Simulation summary

| formula | case | functional | remark | result |
|---|---|---|---|---|
| α-cristobalite SiO2(101) with a single-silanol density of 4.9 nm⁻² | reaction O-H* + Ta(OMe)5 → O-Ta(OMe)4* + MeOH (first ligand exchange), 1.63 nm² cell | r2SCAN+rVV10 | not checked against measurements | adsorption energy before reaction (negative if bound) -1.48 eV; reaction energy (from the separated reactants to the separated products) -0.88 eV; reaction energy (from the separated reactants to the separated products, at the best site found) -1.25 eV; reaction energy (from the separated reactants to the adsorbed products, before desorption) -1.95 eV; desorption energy of the gaseous product 1.07 eV |
| Ge(110), with one H on each top Ge atom | etch step (*Ge)(*GeH)Ge(OH)2 + HF(g) → (*Ge)GeF(OH)2 + *GeH2 (HF breaking the Ge-Ge chain bond; once the site has reacted with 1 H2O), 1.36 nm² cell | rev-vdW-DF2//r2SCAN+rVV10 | not checked against measurements | adsorption energy before reaction (negative if bound) -0.58 eV; reaction energy (from the separated reactants to the product) 0.33 eV; reaction energy (from the separated reactants to the product, at the best site found) 0.02 eV |
| (111) surface of silicon with every outermost atom terminated by a single hydrogen atom | etch step (*Si)3SiBr + HCl(g) → (*Si)2SiBrCl + *SiH (HCl breaking the Si-Si back bond), 1.15 nm² cell | HSE06-D3(BJ)//r2SCAN+rVV10 | not checked against measurements | adsorption energy before reaction (negative if bound) -0.22 eV; reaction energy (from the separated reactants to the product, at the best site found) 0.39 eV |
| NH2/NH-terminated β-Si3N4(0001) (6.0 NH2/nm², 6.0 NH/nm²) | etch step (*N)2ZrF2 + HCl(g) → (*N)ZrClF2 + *NH (HCl breaking the Zr-N back bond; once the site has reacted with 1 HF; Zr in place of the reacting Si atom; the site also has a dative bond to *NH; the site also has a dative bond to *NH2), 1.50 nm² cell | HSE06-D3(BJ)//r2SCAN+rVV10 | not checked against measurements; a proton is already shared or passed in the adsorbed state | adsorption energy before reaction (negative if bound) -1.22 eV |